Simulation summary

α-In₂Se₃-type monolayer In₂SeTe₂ (Se-In-Te-In-Te, bottom to top), polar start, lower cation fourfold and upper cation sixfold coordinated, relaxed by r2SCAN+rVV10 (remark: not checked against measurements; rough, as the gap is nearly or fully closed; another form is lower than the polar one) -> geometric thickness (between the outermost planes of atomic centers) 7.21 Å, height of the middle anion above the metals' mean 0.445 Å, P_2D (out of plane, positive upward) -7.21 pC/m, electrostatic potential jump across the slab, top minus bottom vacuum -0.814 V
2D NbOF₂ (monolayer, NbOI₂ prototype), relaxed from a polar start by DFT-LDA (remark: not checked against measurements; rough, as the gap is nearly or fully closed; it has no polar well; another form is lower than the polar one) -> geometric thickness (between the outermost planes of atomic centers) 3.11 Å, metal dimerization, long minus short metal-metal distance across the halogen bridges 0.521 Å
an α-In2Se3-type monolayer of GaInS2Se (S-Ga-Se-In-S from the bottom), relaxed from a polar start, fourfold metal below and sixfold above by r2SCAN+rVV10 (remark: not checked against measurements; another form is lower than the polar one) -> geometric thickness (between the outermost planes of atomic centers) 6.28 Å, height of the middle anion above the metals' mean 0.274 Å, P_2D (out of plane, positive upward) -13.79 pC/m, electrostatic potential jump across the slab, top minus bottom vacuum -1.558 V